Simulation summary

Compound  Space group  Functional  Remark  Result
Cr2AgN  Pmmn, #59  PET-OMat-S (machine-learned potential)  not the ground state  ΔHf -0.11 eV atom⁻¹
La2Au6Zn  P-3m1, #164  PET-MAD-S 1.6 (machine-learned potential)  -  C44 23.26 GPa; Hill-averaged Poisson ratio 0.435; vL (polycrystal) 2.909 km/s; isotropic aggregate VS 0.984 km/s; Debye characteristic temperature from elastic data 119.6 K